* rhombohedral Mg2Cd2S3Se [R3m]: DFT (PBEsol) mean electron effective mass 0.17 m_e
* cubic strontia [Pm-3m], external pressure of 15 GPa: rSCAN mean electron effective mass 0.47 m_e; vs experiment: SrO (Fm-3m) at ambient pressure: electron mass 0.77 m_e (polaron, Hall mobility)
* NaGaO2 [R-3m], on the lattice of AgGaO2: DFT (r2SCAN) mean electron effective mass 0.31 m_e
* orthorhombic C2HCl5 [Pnma], uniaxial strain ∥ [001]: +1.6%: HSE06+D3(BJ) mean electron effective mass 1.80 m_e
* hexagonal CsRbPdGe2 [P-6m2]: DFT (r2SCAN) mean electron effective mass 0.33 m_e
* triclinic CuAgZnBr4 [P1], P1 ordering, 67% unlike pairs: DFT (r2SCAN) mean electron effective mass 0.28 m_e
* cubic silver tetracyanoborate [P-43m]: DFT (r2SCAN) mean electron effective mass 2.55 m_e
* orthorhombic NaCaClBr2 [Cmcm]: TASK mean electron effective mass 0.95 m_e
* orthorhombic Hg2Cd3S3Se2 [Imm2]: DFT (r2SCAN) mean electron effective mass 0.06 m_e
* Mg3HgZn2S6 [Cm]: DFT (r2SCAN) mean electron effective mass 0.25 m_e
* triclinic AuGaCl4 [P-1], keeping the HgGaCl4 lattice: rev-vdW-DF2 mean electron effective mass 0.79 m_e
* orthorhombic BaSrZr2O6 [Imm2], uniaxial strain ∥ [100]: -1%: DFT (PBEsol) mean electron effective mass 0.64 m_e
* monoclinic dipotassium pentaselenide [C2/m], external pressure of 1 GPa: DFT (PBEsol) mean electron effective mass 0.21 m_e
* C30H20OTe [P-1]: r2SCAN+D3(BJ) (remark: doubtful) mean electron effective mass 6.53 m_e
* triclinic C4H10Br2CuN10 [P-1]: r2SCAN+rVV10 (remark: doubtful) mean electron effective mass 6.04 m_e
* trigonal NaScSe2 [P3m1]: hybrid DFT (HSE06) mean electron effective mass 0.97 m_e
* monoclinic C2H7NS [Cc], external pressure of 1.5 GPa: HSE06+D3 mean electron effective mass 1.32 m_e
* tetragonal carbon diselenide [P42/mnm]: v2-sregTM mean electron effective mass 1.29 m_e
* chrysene (C18H12), external pressure of 1 GPa: HISS mean electron effective mass 1.02 m_e
* C6H2B2Cl2O4 [P-1]: r2SCAN+D4 (remark: doubtful) mean electron effective mass 2.54 m_e
* orthorhombic Mg2Hg2ZnSe5 [Imm2]: r2SCAN-L mean electron effective mass 0.11 m_e
* tetragonal K2O8IBr [I-4m2]: DFT (LDA) mean electron effective mass 0.45 m_e
* monoclinic C10H4N2S2 [P21/c], +1% equibiaxial strain in (010): r2SCAN+rVV10 mean electron effective mass 2.36 m_e
* LaSnO2Br [Fmm2]: N12 mean electron effective mass 2.71 m_e